Calculated properties

| formula | symmetry | case | method | remark | result |
|---|---|---|---|---|---|
| orthorhombic Ga2 Se5 Sr2 | Ima2 | - | evGW@r²SCAN | - | computed minimum direct band gap 1.235 eV |
| tetragonal Ba2 In1 O4 | I4/mmm | - | DFT (PBEsol) | - | volume 17 Å^3/atom |
| rhombohedral C1 Hf2 In2 | R-3m | - | r²SCAN+SOC | - | volume 19 Å^3/atom |
| cubic As1 Li1 Ni1 | F-43m | - | DFT (r2SCAN) | - | K_0 96 GPa |
| rhombohedral C2 Y3 | R-3m | (11-20) biaxial strain, ε = +1.6% | DFT (r2SCAN) | - | volume 22 Å^3/atom |
| Fe3Pt8 | C2/m | - | EAM (force field) | without LO-TO splitting | highest optical phonon frequency at Γ 209 cm-1 |
| tetragonal Al2 Mo1 Ti3 | P4/mmm | P = 8 GPa | WC | - | density of electronic states g(E) within roughly 0.2 eV on either side of the Fermi level 0.633 states/eV per atom |
| tetragonal O9 Pb1 Ta7 | P4/mmm | - | DFT (r2SCAN) | - | formation energy from the elements -2.2 eV per atom |
| tetragonal Au1 Cu9 Sn2 | P4/mmm | lattice fixed to that of Pd9AuSn2 | PET-OMat-S (machine-learned potential) | - | K_0 43 GPa |
| rhombohedral Br2 I1 K1 | R-3m | - | hybrid DFT (HSE06) | - | average electron effective mass 0.67 m_e |
| Sc2Si3Ge | Pm | - | HISS | - | computed band gap E_g 0.0 eV |
| triclinic C1 Ni1 O5 | P1 | ↑↑↓↓ spin order | DFT (LDA) | - | largest on-site spin moment 0.822 μB; energy relative to the FM-initialized state -0.214 meV per Ni atom |